1. AgCuAl₂Te₄ in I4̄2m, #121: DFT-PBEsol c13 45.12 GPa, c33 71.53 GPa, c44 27.56 GPa, Hill-averaged Poisson ratio 0.332, polycrystalline longitudinal elastic wave velocity v_l 3.894 km/s, v_t (polycrystal) 1.953 km/s
2. HfPt₂S₄Se₂ in P3̄m1, #164: BEEF-vdW (remark: doubtful: it relaxed to a cell whose proportions differ from the given one's by over 8%) c13 7.10 GPa, c33 13.22 GPa, c44 3.48 GPa, Hill-averaged Poisson ratio 0.244
3. RaCd₂P₂ in P3̄m1, #164: DFT-PBEsol c13 32.91 GPa, c33 104.2 GPa, c44 29.93 GPa, Hill-averaged Poisson ratio 0.255, polycrystalline longitudinal elastic wave velocity v_l 3.898 km/s, v_t (polycrystal) 2.237 km/s
4. TeAsBr in P3m1, #156: DFT (LDA) c13 19.86 GPa, c33 41.74 GPa, c44 18.28 GPa, Hill-averaged Poisson ratio 0.249
5. strontium zinc oxide in R3̄m, #166: DFT (LDA) c13 61.57 GPa, c33 216.6 GPa, c44 1.90 GPa, Hill-averaged Poisson ratio 0.421
6. TiAuZn2 in P4/mmm: DFT-PBEsol c13 109.8 GPa, c33 158.8 GPa, c44 71.66 GPa, Drude ħω_p (rms average over x, y and z) 5.265 eV, ħω_p,ab 5.819 eV, c-axis unscreened plasma energy 3.930 eV
7. CuAg in P6̄m2, #187: DFT-PBEsol c13 94.06 GPa, c33 225.1 GPa, c44 39.46 GPa, Drude ħω_p (rms average over x, y and z) 8.556 eV, ħω_p,ab 8.541 eV, c-axis unscreened plasma energy 8.586 eV
8. BTeF in R3m, #160: DFT (LDA) c13 7.82 GPa, c33 33.91 GPa, c44 8.72 GPa, Hill-averaged Poisson ratio 0.218
9. AgCuAl₂Se₄ in I4̄2m, #121: BEEF-vdW c13 44.87 GPa, c33 73.50 GPa, c44 25.90 GPa, Hill-averaged Poisson ratio 0.333, polycrystalline longitudinal elastic wave velocity v_l 4.221 km/s, v_t (polycrystal) 2.114 km/s
10. LiAcPH in P4/nmm, #129: DFT-PBEsol c13 49.83 GPa, c33 48.19 GPa, c44 58.08 GPa, Hill-averaged Poisson ratio 0.237, polycrystalline longitudinal elastic wave velocity v_l 4.137 km/s, v_t (polycrystal) 2.430 km/s
11. Y2LaCu in P4mm: DFT-PBEsol c13 36.39 GPa, c33 60.57 GPa, c44 27.67 GPa, Drude ħω_p (rms average over x, y and z) 3.802 eV, ħω_p,ab 4.203 eV, c-axis unscreened plasma energy 2.834 eV
12. BeHgGeTe₄ in I4̄, #82: HISS c13 29.95 GPa, c33 60.73 GPa, c44 30.89 GPa, Hill-averaged Poisson ratio 0.249, polycrystalline longitudinal elastic wave velocity v_l 3.299 km/s, v_t (polycrystal) 1.906 km/s